{"formula": "amorphous multicomponent oxide with In, Ga and Zn cations in a mole ratio of 1:3:6", "case": "O atom (neighbours Ga at 1.82 Å (which has 4 O), In at 2.03 Å (5 O), Zn at 2.16 Å (5 O)), quenched sample no. 1, free of defects, convolved with a 1 eV broadening function, energies calibrated on the observed peak of ZnO", "xc": "r2SCAN with a full core hole", "remark": "such values missed their lab check; a learned potential made the glass", "oxygen K-edge XAS onset (0.25 Mb cross-section threshold) [eV]": 531.36, "O K-edge XAS centroid (528–548 eV) [eV]": 538.46, "1st peak energy in O K-XANES (of 3 peaks) [eV]": 535.3, "photon energy of O K-edge absorption peak 2 of 3 [eV]": 539.7, "energy of the 3rd of 3 absorption maxima at the oxygen K edge [eV]": 546.4}
{"formula": "amorphous In-Ga-Zn oxide (In:Ga:Zn = 1:1:4)", "case": "O atom (neighbours Zn at 1.94 Å (which has 4 O), Zn at 1.96 Å (4 O), Zn at 1.97 Å (4 O), Zn at 2.05 Å (5 O)), defect-free, quenched sample 4, 1 eV broadening, energy scale calibrated to ZnO's measured peak", "xc": "r2SCAN with half a core hole", "remark": "such values missed their lab check; a learned potential made the glass", "oxygen K-edge XAS onset (0.25 Mb cross-section threshold) [eV]": 531.87, "O K-edge XAS centroid (528–548 eV) [eV]": 539.01, "1st peak energy in O K-XANES (of 3 peaks) [eV]": 535.3, "photon energy of O K-edge absorption peak 2 of 3 [eV]": 539.1, "energy of the 3rd of 3 absorption maxima at the oxygen K edge [eV]": 545.7}
{"formula": "amorphous multicomponent oxide with In, Ga and Zn cations in a mole ratio of 4:2:3", "case": "O atom (neighbours Ga at 1.86 Å (which has 4 O), In at 2.10 Å (6 O), In at 2.11 Å (6 O)), sample from quench run 3, no defects, structurally rearranged to lower energy, line broadening of 1 eV, absolute energy scale set by the measured peak of ZnO", "xc": "r2SCAN with half a core hole", "remark": "such values missed their lab check; a learned potential made the glass", "oxygen K-edge XAS onset (0.25 Mb cross-section threshold) [eV]": 531.49, "O K-edge XAS centroid (528–548 eV) [eV]": 538.62, "1st peak energy in O K-XANES (of 2 peaks) [eV]": 533.5, "photon energy of O K-edge absorption peak 2 of 2 [eV]": 538.8}
{"formula": "InGaZnO₄ quenched into the amorphous state at 270 K ps⁻¹", "case": "O atom (of those within 4 Å) whose 1s level changes most at an O vacancy (charge +2)", "xc": "r2SCAN with a full core hole", "remark": "such values missed their lab check; a learned potential made the glass; some sites aren't minima in HSE06; some sites include a lasting rearrangement of the glass", "16-site average of the O K-shell photoabsorption threshold E_th (0.25 Mb crossing, 1 eV smearing, calibrated to the experimental ZnO peak position) [eV]": 531.86, "lower end of the range of oxygen K-edge onsets across 16 sites (defined at 0.25 Mb, 1 eV spectral broadening, energy axis calibrated with the measured ZnO peak) [eV]": 530.27, "O K-edge onset (σ = 0.25 Mb, 1 eV broadening, calibrated to expt. ZnO peak, max. of 16 sites) [eV]": 532.72, "O K-edge NEXAFS onset scatter (1σ, N = 16 sites) [eV]": 0.79, "onset energy of oxygen K-shell absorption (0.25 Mb crossing, 1 eV spectral broadening, calibrated with the measured ZnO peak, average of the 3 atoms with bonds to 1 In and 2 Ga) [eV]": 532.25, "O K-edge XAS leading-edge position at a cross section of 0.25 Mb, averaged across the 4 absorbing atoms each bonded to 1 In, 1 Ga and 2 Zn, with 1 eV broadening and energies calibrated to the measured ZnO peak [eV]": 532.07}